With vdW-DF-cx, we obtain for α-zirconium monosilicide in Pnma, orthorhombic an electronic DOS in a window of about ±0.2 eV centered on the Fermi energy of 0.261 states/eV per atom.
Calculations on K2TiMoO6 in P4/mmm, tetragonal (under 5 GPa) with GGA-PBE yield an electronic DOS in a window of about ±0.2 eV centered on the Fermi energy of 0.093 states/eV per atom.
With LDA, we obtain for MnFeCo3Ni3 in P-4m2 an electronic DOS in a window of about ±0.2 eV centered on the Fermi energy of 1.277 states/eV per atom, a degree of spin polarisation around EF of -4.65 % and a largest single-site spin moment (m_max) of 2.622 μ_B.
Calculations on TaTiC2 in P4/mmm (at 5 GPa) with LAK yield an electronic DOS in a window of about ±0.2 eV centered on the Fermi energy of 0.263 states/eV per atom and a mean magnitude of the group velocity on the Fermi surface of 7.856 10⁵ m/s.
Measurements on Y (P63/mmc) find a shear modulus of 26 GPa (298 K). Measurements on Y (hexagonal, P63/mmc) find a Young's modulus of 63.5 GPa. Calculations on fcc Y in Fm-3m with GGA-PBEsol yield an electronic DOS in a window of about ±0.2 eV centered on the Fermi energy of 1.460 states/eV per atom, a mean magnitude of the group velocity on the Fermi surface of 3.733 10⁵ m/s, a Hill shear modulus of 25.15 GPa, a Young's modulus (Voigt–Reuss–Hill average) of 62.81 GPa, an elastic modulus C11 of 62.24 GPa and an elastic modulus C12 of 31.38 GPa.
Calculations on VWN2 in Imm2, orthorhombic with GGA-PBE yield an electronic DOS in a window of about ±0.2 eV centered on the Fermi energy of 0.528 states/eV per atom and a mean magnitude of the group velocity on the Fermi surface of 3.843 10⁵ m/s.
With LDA, we obtain for Cr3Ir in Pm-3n an electronic DOS in a window of about ±0.2 eV centered on the Fermi energy of 1.486 states/eV per atom.
Calculations on Ni3Sn2Sb2 in C2/m, monoclinic (uniaxially strained by +0.5% along [001]) with GGA-PBE yield an electronic DOS in a window of about ±0.2 eV centered on the Fermi energy of 0.437 states/eV per atom, a strain-induced change in total energy of 0.167 meV per atom and a σ_uniaxial (tensile > 0) of 0.507 GPa.
With rev-vdW-DF2, we obtain for MoReSe4 in P-6m2 an electronic DOS in a window of about ±0.2 eV centered on the Fermi energy of 0.613 states/eV per atom.
With optB88-vdW, we obtain for Cu2MgSiO4 in P-3m1, trigonal (remark: doubtful) an electronic DOS in a window of about ±0.2 eV centered on the Fermi energy of 0.339 states/eV per atom.
Calculations on AgSe in F-43m, cubic with LDA (VWN) yield an electronic DOS in a window of about ±0.2 eV centered on the Fermi energy of 0.851 states/eV per atom and a mean magnitude of the group velocity on the Fermi surface of 5.260 10⁵ m/s.
With r²SCAN, we obtain for TiNbMo2N4 in Cm (at 4.5 GPa) an electronic DOS in a window of about ±0.2 eV centered on the Fermi energy of 0.411 states/eV per atom.